DFT results

crystal & case & theory & remark & smallest pseudocubic lattice constant [angstrom] & intermediate axis length of the pseudocubic unit cell [angstrom] & longest pseudocubic lattice parameter [angstrom] \\
\hline
Mg-substituted Pbca Hf$_{0.25}$Zr$_{0.75}$O$_{2}$ (antipolar orthorhombic), Mg/(all cations) = 3.12%, compensating O vacancy site fraction = 1.56% & zero pressure, one Zr$_{24}$Hf$_{7}$MgO$_{63}$ SQS & DFT (LDA) & not checked against measurements & 4.976 & 5.035 & 5.194 \\
Mg-substituted Pbca ZrO$_{2}$ (antipolar orthorhombic), Mg/(all cations) = 6.25%, compensating O vacancy site fraction = 3.12% & in-plane lattice fixed to the polar phase's (001) plane at -2% biaxial strain, most stable orientation of this phase, one Zr$_{30}$Mg$_{2}$O$_{62}$ special quasirandom structure & DFT (PBEsol) & not checked against measurements & 4.955 & 5.123 & 5.229 \\
orthorhombic antipolar Hf$_{0.75}$Zr$_{0.25}$O$_{2}$ (space group No. 61, Pbca) containing germanium on 3.12% of its cation sites & zero pressure, one Hf$_{23}$Zr$_{8}$GeO$_{64}$ SQS & DFT (PBEsol) & not checked against measurements & 4.995 & 5.045 & 5.212 \\
monoclinic (P21/c) Hf0.5Zr0.5O2 with Ge on 3.12% of the cation sites and Ce on 3.12% of the cation sites & stress-free, one quasi-random Hf15Zr15GeCeO64 cell & r²SCAN+rVV10 & not checked against measurements & 5.122 & 5.181 & 5.323 \\
N-substituted o-ZrO$_{2}$ (Pca2₁, polar) with N on 3.12% of anion sites and compensating vacancies on 1.56% of O sites & lattice-matched to the (111) plane of the polar phase at 0% biaxial strain, in its own lowest-energy orientation, Zr$_{32}$O$_{61}$N$_{2}$ supercell & DFT (LDA) & not checked against measurements & 5.028 & 5.045 & 5.208 \\
Ga-substituted Pbca ZrO$_{2}$ (antipolar orthorhombic), Ga/(all cations) = 6.25%, compensating O vacancy site fraction = 1.56% & in-plane lattice fixed to the polar phase's (111) plane at +3% biaxial strain, most stable orientation of this phase, one Zr$_{30}$Ga$_{2}$O$_{63}$ special quasirandom structure & r²SCAN+rVV10 & not checked against measurements & 5.098 & 5.141 & 5.294 \\
charge-compensated Nd-doped tetragonal ZrO$_{2}$ (P42/nmc) with Nd on 6.25% of cation sites and vacancies on 1.56% of O sites & in-plane lattice fixed to the polar phase's (001) plane at -2% biaxial strain, most stable orientation of this phase, one Zr$_{30}$Nd$_{2}$O$_{63}$ special quasirandom structure & r²SCAN+rVV10 & not checked against measurements & 4.982 & 5.189 & 5.216 \\
Er-substituted Pbca HfO$_{2}$ (antipolar orthorhombic), Er/(all cations) = 6.25%, compensating O vacancy site fraction = 1.56% & in-plane lattice fixed to the polar phase's (111) plane at -2% biaxial strain, most stable orientation of this phase, one Hf$_{30}$Er$_{2}$O$_{63}$ special quasirandom structure & DFT (r2SCAN) & not checked against measurements & 5.007 & 5.050 & 5.197 \\
polar orthorhombic (Pca21) ZrO$_{2}$ with Zn on 3.12% of the cation sites and compensating vacancies on 1.56% of the O sites & in-plane lattice fixed to the polar phase's (111) plane at -2% biaxial strain, most stable orientation of this phase, one Zr$_{31}$ZnO$_{63}$ special quasirandom structure & DFT (LDA) & not checked against measurements & 4.984 & 5.009 & 5.167 \\
monoclinic (P21/c) HfO2 with Sr on 3.12% of the cation sites and Ta on 6.25% of the cation sites & stress-free, one quasi-random Hf29Ta2SrO64 cell & r²SCAN+rVV10 & not checked against measurements & 5.097 & 5.194 & 5.259 \\
P21/c HfO$_{2}$ with 6.25% of the cations replaced by Ca and 12.5% by Nb & zero pressure, one Hf$_{26}$Nb$_{4}$Ca$_{2}$O$_{64}$ SQS & hybrid DFT (HSE06) & not checked against measurements & 5.127 & 5.176 & 5.296 \\
tetragonal (P42/nmc) HfO2 with Al on 3.12% of the cation sites, Sc on 3.12% of the cation sites and compensating vacancies on 1.56% of the O sites & stress-free, one quasi-random Hf30AlScO63 cell & hybrid DFT (HSE06) & not checked against measurements; the tetragonal cell is distorted, and is tetragonal only on average & 5.065 & 5.089 & 5.185 \\
antipolar orthorhombic (Pbca) HfO2 with La on 12.5% of the cation sites and compensating vacancies on 3.12% of the O sites, with the dopants clustered on neighbouring sites & stress-free, Hf28La4O62 cell & DFT (LDA) & not checked against measurements & 5.021 & 5.104 & 5.213 \\
monoclinic (P21/c) ZrO2 with V on 6.25% of the cation sites and N on 3.12% of the anion sites & stress-free, one quasi-random Zr30V2O62N2 cell & DFT (PBEsol) & not checked against measurements & 5.126 & 5.180 & 5.296 \\
Ba-substituted Pbca Hf$_{0.5}$Zr$_{0.5}$O$_{2}$ (antipolar orthorhombic), Ba/(all cations) = 3.12%, compensating O vacancy site fraction = 1.56% & in-plane lattice fixed to the polar phase's (001) plane at +1% biaxial strain, most stable orientation of this phase, one Zr$_{16}$Hf$_{15}$BaO$_{63}$ special quasirandom structure & DFT (LDA) & not checked against measurements & 4.944 & 5.049 & 5.269 \\
Sc-substituted Pbca HfO$_{2}$ (antipolar orthorhombic), Sc/(all cations) = 12.5%, compensating O vacancy site fraction = 3.12% & in-plane lattice fixed to the polar phase's (111) plane at +2% biaxial strain, most stable orientation of this phase, one Hf$_{28}$Sc$_{4}$O$_{62}$ special quasirandom structure & DFT (PBEsol) & not checked against measurements & 5.070 & 5.080 & 5.245 \\